[DFT (r2SCAN)] LiCeCuP2 (P3m1): formation energy = -0.99 eV per atom
[hybrid DFT (HSE06)] sodium perrhenate (I4_1/amd): formation energy = -1.78 eV per atom; vs lab value: NaReO4 (I41/a): formation enthalpy = -1042 kJ/mol (298.15 K)
[DFT (r2SCAN)] TiTa2VC4 (I4/mmm): formation energy = -0.74 eV per atom
[r2SCAN+U] NaLi2MoF6 (R3): formation energy = -2.98 eV per atom
[hybrid DFT (HSE06)] BeGeN2 (Pmc2_1): formation energy = -0.69 eV per atom
[DFT (PBEsol)] Sm5MgBi3 (P63/mcm): formation energy = -0.69 eV per atom
[DFT (r2SCAN)] TiVSn (I4mm): formation energy = -0.23 eV per atom
[r2SCAN+rVV10] AcBe2F7 (Cm): formation energy = -3.91 eV per atom
[DFT (r2SCAN)] TlCu2GaSe4 (I-42m): formation energy = -0.43 eV per atom
[DFT (r2SCAN)] copper(III) fluoride (Im-3): formation energy = -1.65 eV per atom
[r2SCAN+rVV10] chloryl fluoride (P-1): formation energy = -0.32 eV per atom
[hybrid DFT (HSE06)] LuY2O4Br (Cmcm): formation energy = -3.47 eV per atom
[r2SCAN+rVV10] Ho3AsS6 (R3): formation energy = -1.77 eV per atom
[DFT (PBE)] Zr2TiMo3 (R-3m): formation energy = -0.14 eV per atom
[DFT (r2SCAN)] SrIn4 (C2/m): formation energy = -0.41 eV per atom
[DFT (r2SCAN)] Pt2Ga3 (P-3m1): formation energy = -0.64 eV per atom